Computed values

[MS-B86bl] monoclinic SrO₂ (space group C2/c, #15), +1.5% shear, axes [010] and [001] (remark: doubtful: the differences between the cells may be largely numerical noise or rounding): electron band mass = 1.03 m_e